Relaxed structures from a DFT study of these cases:
- the reaction Hf(dmae)2* + Cl* + Hdmae(g) → Hf(dmae)3* + HCl(g) (dmae = 2-dimethylaminoethoxide) at a top Hf atom (originally bonded to 4 O and 3 Cl) on chlorinated monoclinic HfO2(-111), with 9.2 Cl per nm²
- the reaction Hf(dmae)3* + Cl* → Hf vacancy + HfCl(dmae)3(g) (dmae = 2-dimethylaminoethoxide) at a top Hf atom (originally bonded to 4 O and 3 Cl) on chlorinated monoclinic HfO2(-111), with 9.2 Cl per nm²
- the reaction Hf* + 4 Cl* → Hf vacancy + HfCl4(g) at a top Hf atom (originally bonded to 4 O and 3 Cl) on chlorinated monoclinic HfO2(-111), with 9.2 Cl per nm²
- the reaction Hf* + 4 Cl* + 3 Hdmae(g) → Hf vacancy + HfCl(dmae)3(g) + 3 HCl(g) (dmae = 2-dimethylaminoethoxide) at a top Hf atom (originally bonded to 4 O and 3 Cl) on chlorinated monoclinic HfO2(-111), with 9.2 Cl per nm²
- a top Hf atom (originally bonded to 4 O and 3 Cl) carrying 2 dmae (the surface has 2 Cl fewer; dmae = 2-dimethylaminoethoxide) on chlorinated monoclinic HfO2(-111), with 9.2 Cl per nm²
- a top Hf atom (originally bonded to 4 O and 3 Cl) carrying 3 dmae (the surface has 3 Cl fewer; dmae = 2-dimethylaminoethoxide) on chlorinated monoclinic HfO2(-111), with 9.2 Cl per nm²

They can include metastable forms and reference structures, such as a clean host or a free molecule. Learned potentials proposed many of the starting structures, and made any amorphous part.

A slab (C12Cl21H30Hf36N3O63), relaxed in r2SCAN+rVV10 with the first 42 atoms held:
165
Lattice="11.8704 0 0 -4.9449 11.0328 0 0 0 30" pbc="T T F"
Cl 4.511 2.11 6
Cl -1.092 5.788 6.001
Cl 5.171 9.465 6
Cl -0.351 2.509 6.469
Cl 5.913 6.187 6.468
Cl 0.31 9.863 6.469
Cl 7.944 3.608 6.684
Cl 2.34 7.286 6.684
Cl -3.265 10.963 6.684
Cl 7.888 0.628 6.99
Cl 2.283 4.305 6.99
Cl -3.322 7.982 6.99
O 10.39 0.469 8.192
Hf 9.594 2.335 8.177
O 4.785 4.146 8.191
Hf 3.989 6.012 8.177
O -0.821 7.824 8.192
Hf -1.616 9.69 8.177
Hf 3.752 2.41 8.281
Hf -1.853 6.087 8.281
Hf 4.413 9.765 8.281
O 4.139 0.48 8.472
O -1.466 4.158 8.473
O 4.799 7.835 8.473
Hf 6.124 0.074 8.667
Hf 0.519 3.752 8.666
Hf 6.784 7.429 8.666
O 1.78 2.051 8.759
O 8.045 5.729 8.76
O 2.44 9.406 8.759
Hf 0.452 0.42 8.874
Hf 6.717 4.098 8.874
Hf 1.112 7.775 8.874
O 5.896 2.092 9.122
O 0.29 5.77 9.121
O 6.556 9.447 9.121
O -0.585 2.196 9.509
O 5.681 5.873 9.509
O 0.076 9.551 9.509
O 8.383 2.891 9.671
O 2.777 6.569 9.671
O -2.828 10.246 9.671
O 3.76 2.913 10.385
O -1.833 6.591 10.385
O 4.417 10.29 10.388
O 1.023 3.868 10.749
O 7.287 7.542 10.73
O 6.617 0.196 10.758
O 0.227 0.286 10.988
O 6.495 3.964 10.984
O 0.884 7.649 10.987
Hf 5.441 2.035 11.269
Hf -0.143 5.712 11.299
Hf 6.082 9.375 11.26
O -1.411 4.09 11.446
O 4.845 7.767 11.416
O 4.195 0.404 11.485
Hf -0.277 2.312 11.609
Hf 5.992 5.998 11.623
Hf 8.529 3.491 11.673
Hf 2.917 7.161 11.67
Hf 0.381 9.667 11.658
Hf -2.675 10.826 11.675
O 9.672 1.69 11.842
O 4.071 5.371 11.81
O -1.552 9.038 11.866
Hf 8.42 0.063 11.98
Hf 2.818 3.768 11.97
Hf -2.779 7.383 11.959
O 1.764 1.809 12.283
O 8.016 5.496 12.295
O 2.411 9.189 12.283
O 7.239 1.916 12.522
O 1.65 5.606 12.515
O -4.005 9.248 12.477
O 4.509 2.854 12.867
O -1.088 6.531 12.892
O 5.158 10.169 12.902
O -0.117 2.911 13.619
O 6.159 6.655 13.595
O 3.276 7.29 13.74
O 0.469 10.139 13.713
O 8.856 3.607 13.76
O -2.422 10.877 13.789
O 2.393 3.691 14.11
O -3.19 7.354 14.105
O 3.034 11.027 14.137
Hf 1.548 1.692 14.371
Hf 2.209 9.013 14.418
O 6.49 3.753 14.536
Hf 7.769 5.396 14.458
Hf -3.636 9.332 14.48
O 0.204 0.083 14.598
Hf 7.755 2.029 14.559
Hf 2.211 5.719 14.634
O 0.855 7.411 14.556
O 4.224 5.281 14.74
O 9.731 1.618 14.825
Hf 4.497 3.338 14.913
Hf -1.137 7.091 15.01
Hf 5.138 10.68 14.978
O 3.446 1.586 15.058
Hf -1.348 3.463 15.102
O -2.147 5.347 15.138
Hf 4.957 7.136 15.171
O -1.755 9.029 15.229
O 4.072 8.981 15.282
Hf -0.743 10.765 15.276
O 6.562 8.802 15.651
O 6.602 6.056 16.114
Cl 6 1.528 16.24
Cl 0.391 5.115 16.213
O 3.067 6.756 16.316
Cl 0.365 2.176 16.59
Cl 1.17 9.548 16.6
Cl 8.614 3.311 16.795
Cl 3.449 3.627 17.133
H 6.187 4.291 17.127
C 6.643 8.689 17.127
Cl 9.439 0.088 17.303
C 6.154 5.364 17.322
H 7.106 7.734 17.333
Cl -1.586 7.209 17.433
H -3.353 9.653 17.42
H -4.737 10.759 17.424
H 5.1 5.618 17.476
H 5.624 8.738 17.512
Cl 3.479 0.035 17.573
H 1.528 7.176 17.622
C 2.57 6.858 17.669
C 7.476 9.779 17.749
H 3.404 8.82 17.976
H 2.611 5.867 18.128
H 8.011 5.523 18.419
H 4.43 7.471 18.493
C 3.397 7.837 18.473
C 6.944 5.665 18.608
H 6.265 2.888 18.927
H 6.793 6.707 18.898
N 7.349 9.684 19.196
H -3.332 7.957 19.349
H 11.28 0.474 19.387
H 7.913 3.314 19.453
H 4.406 4.676 19.535
H 0.89 7.813 19.509
H 1.519 9.475 19.59
C 6.854 3.45 19.673
N 6.538 4.862 19.743
H 1.148 0.577 19.769
C -3.465 8.917 19.842
H -2.496 9.438 19.825
C -4.697 10.979 19.839
N 2.971 7.929 19.862
C 1.619 8.456 20.003
C 5.179 5.101 20.196
H 3.884 9.823 20.235
H 4.996 6.171 20.293
H 4.924 8.412 20.476
H 6.65 3.001 20.647
C 3.902 8.779 20.593
H -3.748 8.733 20.881
H 6.951 10.819 20.896
H 1.367 8.492 21.063
H 5.05 4.65 21.182
H 3.644 8.771 21.653

A slab (C12Cl21H30Hf36N3O63), relaxed in r2SCAN+rVV10 with the first 42 atoms held:
165
Lattice="11.8704 0 0 -4.9449 11.0328 0 0 0 30" pbc="T T F"
Cl 4.511 2.11 6
Cl -1.092 5.788 6.001
Cl 5.171 9.465 6
Cl -0.351 2.509 6.469
Cl 5.913 6.187 6.468
Cl 0.31 9.863 6.469
Cl 7.944 3.608 6.684
Cl 2.34 7.286 6.684
Cl -3.265 10.963 6.684
Cl 7.888 0.628 6.99
Cl 2.283 4.305 6.99
Cl -3.322 7.982 6.99
O 10.39 0.469 8.192
Hf 9.594 2.335 8.177
O 4.785 4.146 8.191
Hf 3.989 6.012 8.177
O -0.821 7.824 8.192
Hf -1.616 9.69 8.177
Hf 3.752 2.41 8.281
Hf -1.853 6.087 8.281
Hf 4.413 9.765 8.281
O 4.139 0.48 8.472
O -1.466 4.158 8.473
O 4.799 7.835 8.473
Hf 6.124 0.074 8.667
Hf 0.519 3.752 8.666
Hf 6.784 7.429 8.666
O 1.78 2.051 8.759
O 8.045 5.729 8.76
O 2.44 9.406 8.759
Hf 0.452 0.42 8.874
Hf 6.717 4.098 8.874
Hf 1.112 7.775 8.874
O 5.896 2.092 9.122
O 0.29 5.77 9.121
O 6.556 9.447 9.121
O -0.585 2.196 9.509
O 5.681 5.873 9.509
O 0.076 9.551 9.509
O 8.383 2.891 9.671
O 2.777 6.569 9.671
O -2.828 10.246 9.671
O 3.756 2.92 10.388
O -1.841 6.591 10.4
O 4.424 10.284 10.39
O 6.622 0.195 10.747
O 1.02 3.871 10.749
O 7.293 7.549 10.741
O 0.225 0.282 10.993
O 6.499 3.967 10.985
O 0.882 7.642 10.983
Hf 5.437 2.036 11.269
Hf -0.151 5.708 11.292
Hf 6.097 9.369 11.279
O 4.848 7.762 11.411
O 4.186 0.41 11.465
O -1.411 4.087 11.456
Hf -0.273 2.312 11.617
Hf 5.99 6 11.633
Hf 0.378 9.664 11.612
Hf 8.525 3.489 11.677
Hf 2.922 7.15 11.67
Hf -2.688 10.823 11.676
O 9.674 1.686 11.832
O 4.069 5.367 11.82
O -1.549 9.039 11.83
Hf 8.422 0.063 11.97
Hf 2.813 3.76 11.984
Hf -2.791 7.405 11.987
O 1.763 1.816 12.296
O 8.013 5.502 12.306
O 2.409 9.175 12.275
O 7.238 1.914 12.524
O 1.648 5.605 12.525
O -3.999 9.246 12.529
O 4.521 2.868 12.864
O -1.091 6.523 12.902
O 5.125 10.134 12.906
O -0.095 2.922 13.624
O 6.134 6.644 13.613
O 0.519 10.22 13.629
O 3.296 7.296 13.743
O 8.845 3.604 13.76
O -2.424 10.895 13.755
O 2.402 3.698 14.138
O -3.231 7.35 14.145
O 3.029 11.018 14.132
Hf 1.541 1.672 14.404
Hf 2.217 9.025 14.387
O 0.185 0.07 14.542
Hf 7.772 5.406 14.459
Hf 7.763 2.014 14.568
O 6.503 3.746 14.571
Hf 2.237 5.721 14.642
O 0.909 7.411 14.584
Hf -3.575 9.349 14.589
O 9.749 1.603 14.743
O 4.234 5.286 14.782
Hf 4.517 3.346 14.918
O -1.553 8.957 14.861
O 3.48 1.597 15.008
Hf -1.094 7.037 14.97
Hf 5.134 10.665 14.968
Hf -1.352 3.445 15.09
Hf -0.72 10.77 15.098
O -2.161 5.32 15.171
Hf 4.961 7.149 15.21
O 4.013 8.974 15.332
O 6.501 8.832 15.72
O 6.636 6.106 16.138
Cl 5.963 1.497 16.245
Cl 0.4 5.127 16.237
O 3.139 6.653 16.392
Cl 0.287 2.169 16.6
Cl 0.984 9.596 16.586
Cl 8.633 3.203 16.786
Cl -2.587 10.671 16.826
H 6.358 4.305 17.119
Cl 9.309 0.165 17.226
Cl 3.586 3.524 17.19
C 6.775 8.973 17.183
C 6.375 5.368 17.359
H 1.455 7.257 17.409
Cl -1.683 7.365 17.35
H 7.698 8.424 17.373
H 6.932 10.032 17.377
C 2.522 7.142 17.596
H 5.37 5.617 17.707
H 4.704 8.855 17.683
H 2.916 8.131 17.838
C 5.653 8.548 18.116
H 8.36 5.209 18.175
H 5.63 7.464 18.295
C 7.394 5.656 18.444
H 7.576 6.728 18.506
H 2.235 5.244 18.585
C 2.727 6.21 18.779
H 3.794 6.002 18.905
H 5.584 3.706 19.117
H 0.483 7.681 19.251
H 7.232 3.106 19.447
N 5.812 9.29 19.361
H 7.856 8.829 19.602
H 3.767 9.69 19.553
C 6.456 3.825 19.761
N 6.929 5.206 19.753
H 0.269 6.022 19.845
N 2.246 6.812 20.014
C 0.802 6.976 20.018
C 4.588 9.287 20.146
C 6.919 8.799 20.165
H 8.852 4.664 20.491
H 6.745 7.77 20.52
H 4.301 8.283 20.49
C 8.016 5.351 20.71
H 8.407 6.37 20.683
H 6.153 3.57 20.777
H 0.489 7.372 20.985
H 7.036 9.446 21.036
H 4.73 9.928 21.018
H 2.233 4.984 21.118
H 3.756 5.904 21.141
C 2.668 6 21.143
H 7.651 5.142 21.716
H 2.362 6.48 22.074

A slab (C12Cl21H30Hf36N3O63), relaxed in r2SCAN+rVV10 with the first 42 atoms held:
165
Lattice="11.8704 0 0 -4.9449 11.0328 0 0 0 30" pbc="T T F"
Cl 4.511 2.11 6
Cl -1.092 5.788 6.001
Cl 5.171 9.465 6
Cl -0.351 2.509 6.469
Cl 5.913 6.187 6.468
Cl 0.31 9.863 6.469
Cl 7.944 3.608 6.684
Cl 2.34 7.286 6.684
Cl -3.265 10.963 6.684
Cl 7.888 0.628 6.99
Cl 2.283 4.305 6.99
Cl -3.322 7.982 6.99
O 10.39 0.469 8.192
Hf 9.594 2.335 8.177
O 4.785 4.146 8.191
Hf 3.989 6.012 8.177
O -0.821 7.824 8.192
Hf -1.616 9.69 8.177
Hf 3.752 2.41 8.281
Hf -1.853 6.087 8.281
Hf 4.413 9.765 8.281
O 4.139 0.48 8.472
O -1.466 4.158 8.473
O 4.799 7.835 8.473
Hf 6.124 0.074 8.667
Hf 0.519 3.752 8.666
Hf 6.784 7.429 8.666
O 1.78 2.051 8.759
O 8.045 5.729 8.76
O 2.44 9.406 8.759
Hf 0.452 0.42 8.874
Hf 6.717 4.098 8.874
Hf 1.112 7.775 8.874
O 5.896 2.092 9.122
O 0.29 5.77 9.121
O 6.556 9.447 9.121
O -0.585 2.196 9.509
O 5.681 5.873 9.509
O 0.076 9.551 9.509
O 8.383 2.891 9.671
O 2.777 6.569 9.671
O -2.828 10.246 9.671
O 3.76 2.912 10.388
O -1.833 6.588 10.387
O 4.417 10.289 10.386
O 1.023 3.866 10.749
O 7.288 7.544 10.732
O 6.618 0.198 10.757
O 0.229 0.287 10.988
O 6.496 3.963 10.984
O 0.88 7.646 10.988
Hf 5.443 2.037 11.274
Hf -0.142 5.704 11.295
Hf 6.081 9.377 11.259
O -1.412 4.088 11.448
O 4.845 7.768 11.409
O 4.193 0.406 11.482
Hf -0.274 2.312 11.614
Hf 5.983 6.003 11.625
Hf 8.528 3.481 11.673
Hf 2.916 7.163 11.67
Hf 0.381 9.667 11.653
Hf -2.675 10.831 11.673
O 9.673 1.688 11.829
O 4.068 5.371 11.808
O -1.553 9.037 11.859
Hf 8.418 0.064 11.98
Hf 2.824 3.761 11.977
Hf -2.778 7.389 11.955
O 1.769 1.811 12.287
O 8.006 5.496 12.293
O 2.41 9.187 12.276
O 7.243 1.916 12.53
O 1.649 5.602 12.51
O -4 9.251 12.478
O 4.521 2.861 12.871
O -1.097 6.51 12.898
O 5.15 10.162 12.896
O -0.106 2.921 13.621
O 6.133 6.653 13.61
O 3.272 7.292 13.732
O 0.469 10.138 13.696
O 8.858 3.608 13.766
O -2.413 10.885 13.792
O 2.406 3.696 14.124
O -3.208 7.349 14.098
O 3.025 11.016 14.132
Hf 1.55 1.697 14.382
Hf 7.767 5.405 14.422
Hf 2.207 9.01 14.409
Hf -3.631 9.336 14.477
O 0.207 0.087 14.551
Hf 7.761 2.011 14.577
O 6.507 3.747 14.566
Hf 2.219 5.725 14.614
O 0.858 7.402 14.561
O 4.228 5.292 14.74
O 9.749 1.601 14.759
Hf 4.515 3.352 14.937
Hf -1.126 7.068 14.996
Hf 5.144 10.666 14.967
O 3.45 1.609 15.07
Hf -1.358 3.447 15.101
O -1.714 8.991 15.134
O -2.184 5.34 15.203
Hf 4.965 7.127 15.23
Hf -0.756 10.768 15.247
O 4.076 8.962 15.264
O 6.537 8.897 15.713
O 6.663 6.14 16.102
Cl 0.402 5.051 16.175
Cl 5.974 1.506 16.251
O 3.06 6.754 16.322
Cl 0.347 2.112 16.602
Cl 1.141 9.566 16.589
Cl 8.67 3.15 16.83
H -3.694 8.73 17.027
C 7.199 9.24 17.001
H -4.504 10.322 17.017
Cl 9.286 0.114 17.232
Cl 3.666 3.705 17.212
H 8.265 5.422 17.18
C 7.345 5.964 17.373
Cl -1.398 7.27 17.449
Cl -1.833 10.908 17.418
H 1.427 7.211 17.517
C 2.441 6.825 17.629
H 7.65 6.927 17.76
H 2.384 5.805 18.013
H 5.368 9.292 18.038
H 6.406 4.168 18.121
H 3.4 8.677 18.133
C 6.363 8.908 18.227
H 5.455 5.63 18.307
C 6.476 5.24 18.376
H 6.277 7.827 18.392
C 3.231 7.697 18.588
H 4.21 7.229 18.751
H -2.991 8.969 19.136
H 9.01 5.39 19.268
H 0.648 8.615 19.372
N 6.882 9.592 19.393
H 1.94 9.836 19.446
N 6.955 5.46 19.728
H 8.33 3.826 19.791
C 8.291 4.919 19.94
N 2.613 7.906 19.885
C 1.568 8.915 19.9
C -3.766 8.977 19.902
H 1.263 6.252 20.103
H 4.964 10.121 20.055
H 7.932 7.944 20.245
C 5.862 9.63 20.432
H 5.038 5.348 20.549
H 2.967 5.93 20.481
C 2.18 6.684 20.538
H 5.92 3.804 20.592
C 6.023 4.899 20.69
H -3.395 9.572 20.738
H 5.582 8.621 20.783
H 1.302 9.128 20.938
H 8.6 5.137 20.963
H 6.24 10.196 21.284
H 1.98 6.891 21.592
H 6.364 5.125 21.701

A slab (C12Cl21H30Hf36N3O63), relaxed in r2SCAN+rVV10 with the first 42 atoms held:
165
Lattice="11.8704 0 0 -4.9449 11.0328 0 0 0 30" pbc="T T F"
Cl 4.511 2.11 6
Cl -1.092 5.788 6.001
Cl 5.171 9.465 6
Cl -0.351 2.509 6.469
Cl 5.913 6.187 6.468
Cl 0.31 9.863 6.469
Cl 7.944 3.608 6.684
Cl 2.34 7.286 6.684
Cl -3.265 10.963 6.684
Cl 7.888 0.628 6.99
Cl 2.283 4.305 6.99
Cl -3.322 7.982 6.99
O 10.39 0.469 8.192
Hf 9.594 2.335 8.177
O 4.785 4.146 8.191
Hf 3.989 6.012 8.177
O -0.821 7.824 8.192
Hf -1.616 9.69 8.177
Hf 3.752 2.41 8.281
Hf -1.853 6.087 8.281
Hf 4.413 9.765 8.281
O 4.139 0.48 8.472
O -1.466 4.158 8.473
O 4.799 7.835 8.473
Hf 6.124 0.074 8.667
Hf 0.519 3.752 8.666
Hf 6.784 7.429 8.666
O 1.78 2.051 8.759
O 8.045 5.729 8.76
O 2.44 9.406 8.759
Hf 0.452 0.42 8.874
Hf 6.717 4.098 8.874
Hf 1.112 7.775 8.874
O 5.896 2.092 9.122
O 0.29 5.77 9.121
O 6.556 9.447 9.121
O -0.585 2.196 9.509
O 5.681 5.873 9.509
O 0.076 9.551 9.509
O 8.383 2.891 9.671
O 2.777 6.569 9.671
O -2.828 10.246 9.671
O 3.771 2.904 10.378
O -1.84 6.596 10.385
O 4.417 10.284 10.38
O 1.021 3.857 10.738
O 7.284 7.545 10.743
O 6.617 0.201 10.758
O 0.231 0.286 10.986
O 6.494 3.966 10.988
O 0.884 7.648 10.989
Hf 5.455 2.036 11.286
Hf -0.169 5.71 11.276
Hf 6.088 9.385 11.258
O -1.412 4.089 11.449
O 4.855 7.768 11.445
O 4.192 0.408 11.486
Hf -0.274 2.315 11.612
Hf 0.381 9.668 11.646
Hf 8.526 3.491 11.676
Hf 5.991 5.997 11.662
Hf 2.934 7.176 11.664
Hf -2.674 10.82 11.676
O 9.675 1.7 11.823
O 4.055 5.371 11.841
Hf 2.843 3.73 11.946
O -1.553 9.038 11.854
Hf 8.426 0.078 11.971
Hf -2.783 7.39 11.97
O 1.768 1.801 12.282
O 8.03 5.498 12.281
O 2.42 9.192 12.261
O 7.244 1.929 12.528
O 1.627 5.579 12.467
O -4.004 9.247 12.495
O 4.529 2.87 12.876
O -1.083 6.526 12.899
O 5.163 10.204 12.873
O -0.099 2.936 13.626
O 6.106 6.5 13.659
O 3.206 7.258 13.748
O 0.463 10.129 13.691
O 8.841 3.613 13.776
O -2.409 10.878 13.803
O 7.96 0 14.108
O 2.414 3.678 14.086
O -3.214 7.347 14.107
Hf 1.554 1.686 14.372
Hf 7.759 5.391 14.439
Hf 2.117 5.695 14.447
Hf 2.208 9.031 14.383
O 0.209 0.092 14.545
Hf -3.636 9.333 14.505
Hf 7.748 2.016 14.584
O 6.463 3.749 14.609
O 0.861 7.39 14.594
O 9.744 1.612 14.756
Hf 4.469 3.392 14.996
O 4.027 5.348 15.041
Hf -1.133 7.074 15.029
Hf 5.143 10.67 14.953
O 3.453 1.614 15.066
Hf -1.351 3.444 15.115
O 4.09 8.964 15.132
O -2.141 5.331 15.207
O -1.719 8.995 15.154
Hf -0.747 10.768 15.252
Hf 5.002 7.141 15.425
O 6.535 8.931 15.767
O 6.792 6.159 16.14
Cl 5.982 1.446 16.24
Cl 0.52 5.078 16.233
Cl 0.347 2.118 16.6
Cl 1.18 9.479 16.608
Cl 8.65 3.165 16.828
C 7.236 9.28 17.043
H -4.437 10.356 17.012
O 4.012 7.106 17.061
H -3.673 8.739 17.062
Cl 9.209 0.077 17.183
Cl 3.733 3.525 17.316
H 8.322 5.454 17.324
Cl -1.772 10.901 17.439
C 7.387 5.985 17.457
Cl -1.389 7.256 17.46
H 2.112 7.02 17.804
H 7.653 6.956 17.854
H 6.405 4.192 18.151
C 3.141 6.879 18.152
H 5.434 9.412 18.169
H 5.443 5.659 18.265
C 6.416 8.976 18.318
C 6.451 5.266 18.403
H 6.279 7.904 18.43
H 3.24 5.844 18.492
H 3.349 8.877 18.94
H 0.927 0.355 19.064
H 11.034 0.334 19.312
C 3.445 7.834 19.296
H 0.784 7.429 19.395
H -2.798 9.052 19.392
H 8.913 5.335 19.468
N 6.973 9.487 19.539
H 4.485 7.69 19.602
C -4.837 10.934 19.644
N 6.837 5.488 19.787
H 8.138 3.803 19.943
H 8.015 7.746 20.009
C -3.688 8.825 19.999
H 1.139 9.055 20.013
C 8.131 4.897 20.092
C 1.226 7.975 20.228
H 4.853 5.44 20.47
N 2.606 7.569 20.451
H 5.685 3.873 20.577
H 0.261 0.17 20.691
C 5.813 4.965 20.68
H -3.483 9.146 21.023
H 8.383 5.101 21.134
H 0.638 7.755 21.12
H 3.149 9.346 21.5
C 3.143 8.248 21.619
H 6.088 5.182 21.713
H 4.169 7.921 21.798
H 2.54 8.002 22.494

A slab (C12Cl21H30Hf36N3O63), relaxed in r2SCAN+rVV10 with the first 42 atoms held:
165
Lattice="11.8704 0 0 -4.9449 11.0328 0 0 0 30" pbc="T T F"
Cl 4.511 2.11 6
Cl -1.092 5.788 6.001
Cl 5.171 9.465 6
Cl -0.351 2.509 6.469
Cl 5.913 6.187 6.468
Cl 0.31 9.863 6.469
Cl 7.944 3.608 6.684
Cl 2.34 7.286 6.684
Cl -3.265 10.963 6.684
Cl 7.888 0.628 6.99
Cl 2.283 4.305 6.99
Cl -3.322 7.982 6.99
O 10.39 0.469 8.192
Hf 9.594 2.335 8.177
O 4.785 4.146 8.191
Hf 3.989 6.012 8.177
O -0.821 7.824 8.192
Hf -1.616 9.69 8.177
Hf 3.752 2.41 8.281
Hf -1.853 6.087 8.281
Hf 4.413 9.765 8.281
O 4.139 0.48 8.472
O -1.466 4.158 8.473
O 4.799 7.835 8.473
Hf 6.124 0.074 8.667
Hf 0.519 3.752 8.666
Hf 6.784 7.429 8.666
O 1.78 2.051 8.759
O 8.045 5.729 8.76
O 2.44 9.406 8.759
Hf 0.452 0.42 8.874
Hf 6.717 4.098 8.874
Hf 1.112 7.775 8.874
O 5.896 2.092 9.122
O 0.29 5.77 9.121
O 6.556 9.447 9.121
O -0.585 2.196 9.509
O 5.681 5.873 9.509
O 0.076 9.551 9.509
O 8.383 2.891 9.671
O 2.777 6.569 9.671
O -2.828 10.246 9.671
O 3.768 2.898 10.357
O -1.872 6.586 10.391
O 4.438 10.288 10.419
O 6.636 0.181 10.742
O 0.988 3.854 10.727
O 7.28 7.547 10.767
O 0.233 0.289 10.998
O 6.495 3.967 10.963
O 0.892 7.656 10.995
Hf 5.485 2.001 11.234
Hf -0.204 5.705 11.27
Hf 6.095 9.399 11.316
O 4.852 7.763 11.434
O 4.222 0.42 11.519
O -1.417 4.078 11.543
Hf 5.962 5.976 11.537
Hf 0.412 9.656 11.645
Hf -0.273 2.305 11.671
Hf 8.521 3.431 11.712
Hf 2.912 7.183 11.706
Hf -2.675 10.843 11.674
O 4.046 5.378 11.8
O -1.545 9.063 11.799
O 9.675 1.676 11.855
Hf 2.785 3.763 11.894
Hf 8.417 0.069 12.015
Hf -2.766 7.463 11.993
O 1.778 1.834 12.284
O 7.95 5.481 12.33
O 2.48 9.195 12.296
O 1.568 5.565 12.445
O 7.24 1.933 12.49
O -3.954 9.304 12.548
O 4.554 2.949 12.775
O -1.093 6.567 12.89
O 5.175 10.184 12.956
O 0.523 10.001 13.639
O -0.199 2.658 13.714
O 3.024 7.202 13.757
O -2.351 10.996 13.792
O 8.829 3.546 13.876
O 2.523 3.728 14.004
Cl 5.734 6.639 14.009
O -3.225 7.337 14.088
O 8.043 0.011 14.166
Hf 1.489 1.669 14.434
Hf 7.846 5.342 14.377
Hf 1.857 5.676 14.5
Hf 2.245 8.98 14.462
Hf -3.421 9.358 14.637
O 5.635 1.415 14.707
Hf 4.534 3.159 14.726
O 0.2 0.008 14.753
Hf 7.593 1.997 14.76
O 6.477 3.892 14.832
O -1.472 8.946 14.895
O 0.032 5.096 15.01
O 0.912 7.476 14.992
Hf 5.082 10.749 15.031
Hf -1.11 6.946 15.053
Hf -0.645 10.905 15.097
O 9.63 1.645 15.336
O 3.328 1.73 15.406
Hf -1.329 3.57 15.351
O 9.455 5.344 15.469
O 3.977 9.011 15.594
Cl 3.589 5.116 16.268
Cl 7.055 8.295 16.354
Cl 0.771 2.622 16.588
Cl 1.105 10.02 16.615
Cl -2.511 10.555 16.902
O 5.187 10.532 17.128
Cl 7.218 2.082 17.16
H 6.058 5.013 17.315
Cl -1.251 7.254 17.447
Hf 4.605 8.501 17.571
Cl 10.045 3.77 17.736
H 7.312 6.122 17.888
H 10.333 1.368 17.994
O 5.374 6.804 18.029
H -0.098 0.335 18.069
C 10.682 0.346 18.14
C 6.297 5.752 18.091
H 1.696 6.056 18.257
O 2.915 8.363 18.411
H 0.891 8.386 18.648
H 7.505 9.458 18.77
H 2.744 4.145 18.883
C 1.775 7.985 19.146
H 6.718 4.056 19.334
C 1.604 6.484 19.259
C 6.249 5.05 19.435
H 8.711 6.024 19.474
N 5.512 9.388 19.53
C 5.249 10.845 19.462
H 4.166 10.99 19.531
H 0.564 6.288 19.581
H 5.196 4.912 19.688
C 6.967 9.12 19.652
H 7.101 8.047 19.784
C 2.491 4.375 19.918
H 1.483 3.968 20.119
N 2.559 5.813 20.136
H 1.831 8.45 20.138
H 10.672 0.329 20.303
C 8.328 5.725 20.45
N 6.876 5.829 20.499
H 7.356 9.647 20.532
H 3.202 3.866 20.572
H 8.674 4.694 20.639
H 4.94 7.716 20.667
C 4.845 8.8 20.711
H 3.795 9.078 20.706
H 8.768 6.384 21.203
C 2.28 6.108 21.53
H 5.317 9.175 21.626
H 2.393 7.174 21.733
C 6.383 5.417 21.799
H 5.3 5.551 21.839
H 1.255 5.811 21.822
H 6.606 4.357 22.023
H 2.982 5.569 22.169
H 6.84 6.029 22.58
